Calculated properties

HSE predicts that substitutional Y on the Sn site in rutile SnO2 (space group P42/mnm) (charge +1, spin 1, about C2v symmetry, nucleus: Sn with 6 O at 2.04 to 2.09 Å, 3.66 Å from the atom with the most spin, mean of 4 alike) (remark: the isotropic part lacks core polarization) has an isotropic ¹¹⁹Sn hyperfine coupling constant A_iso of 9.42 MHz and a ¹¹⁹Sn dipolar hyperfine coupling T (A∥ = a_iso + 2T) of -0.58 MHz.